When an In atom (neighbours O at 2.09, 2.10, 2.15, 2.18 and 2.22 Å; nearest metal Zn at 3.21 Å; 3.49 Å from the defect) at an O vacancy holding one H (charge 0; as H on metal; the missing O was bonded to 2 In and 1 Zn; nearest metals In at 1.8 Å, In at 1.9 Å, Zn at 2.2 Å, Zn at 2.5 Å and In at 3.5 Å) in reduced-density amorphous InGaZnO4 (ρ = 5.24 g cm⁻³) is calculated with LAK on r2SCAN geometries (remark: not checked against measurements; a learned potential made the glass; the isotropic part lacks core polarization; this form is never the stable one in HSE06), the isotropic part of the ¹¹⁵In hyperfine tensor is 42.6 MHz, the ¹¹⁵In hyperfine interaction along the principal axis of weakest coupling is 41.6 MHz, the middle eigenvalue of the In-115 hyperfine matrix (ordered by magnitude) is 42.3 MHz and the largest-magnitude eigenvalue of the In-115 hyperfine matrix is 44.0 MHz. When an In atom (neighbours O at 2.13, 2.17, 2.23, 2.25, 2.27 and 2.29 Å; nearest metal Ga at 3.16 Å; 5.07 Å from the defect) at an O vacancy (charge +1; the missing O was bonded to 1 In, 2 Ga and 1 Zn; nearest metals In at 2.0 Å, Ga at 2.0 Å, Zn at 2.5 Å, Ga at 2.5 Å and Ga at 3.5 Å) in amorphous InGaZnO_x (In/Ga/Zn molar ratio 3/2/1) is calculated with LAK on r2SCAN geometries (remark: not checked against measurements; a learned potential made the glass; the isotropic part lacks core polarization; this form is never the stable one in HSE06), the isotropic part of the ¹¹⁵In hyperfine tensor is 24.4 MHz, the ¹¹⁵In hyperfine interaction along the principal axis of weakest coupling is 23.2 MHz, the middle eigenvalue of the In-115 hyperfine matrix (ordered by magnitude) is 23.6 MHz and the largest-magnitude eigenvalue of the In-115 hyperfine matrix is 26.3 MHz.